Simulation summary

[r2SCAN meta-GGA] Ti4TaMo in C2/m, (010) surface plane: surface energy = 2.12 J/m²
[r2SCAN meta-GGA] U2CoAl4Ge2 in I4/mmm, (001) surface plane: surface energy = 1.12 J/m²
[r²SCANh] SrEuMnO4 in I4mm: formation energy = -2.81 eV per atom
[r2SCAN meta-GGA] Mn3Ge5 in P-4n2, dilute Ga solute: heat of solution of Ga = -0.13 eV, heat of solution of Ga at saturation = 0.03 eV, change of volume by one atom of Ga = 3.1 Å³, excess of the heat at saturation over that from the element = 0.16 eV
[r2SCAN meta-GGA] Ca2Cu2Ge3 in Cmcm: bulk modulus = 74 GPa
[r2SCAN meta-GGA] BaCuGa in P-6m2 (remark: the magnetic order is undecided): largest atomic moment = 0.10 μB, magnetisation = 0.09 T, size of the spin polarisation at Fermi level = 3 %
[r2SCAN meta-GGA] SrZn11 in I41/amd: bulk modulus = 82 GPa
[DD-RSH-CAM with spin-orbit coupling] Mg2GeO4 in Fd-3m: calculated excess of the least direct gap over the band gap by DD-RSH-CAM = 0.00 eV
[r2SCAN meta-GGA] Mg2NiGe2 in C2/m: density = 5.00 g/cm³, energy above competing phases = 37 meV/atom, cohesive energy = 3.45 eV/atom, states at Fermi level = 0.31 per eV per atom
[r2SCAN meta-GGA] TmPtGa5 in P4/mmm, (102) surface plane: work function = 4.17 eV
[r2SCAN meta-GGA] Fe3Ni8 in P4/mmm: bulk modulus = 210 GPa
[DFT-LDA] Zr2Ge in I4/mcm, (111) surface plane: surface energy = 2.22 J/m²
[r2SCAN meta-GGA] U3Ni3Bi4 in I-43d: volume = 22.5 Å³ per atom
[HSE06 hybrid DFT] Cs2InCl5 in Pnma: calculated band gap = 4.29 eV
[r2SCAN meta-GGA] Pb3TiO5 in Pmmn: density = 8.26 g/cm³, energy above competing phases = 10 meV/atom, cohesive energy = 5.00 eV/atom
[r2SCAN meta-GGA] Lu7Nb8CrC16 in P-1, spin-paired calculation: volume = 12.2 Å³ per atom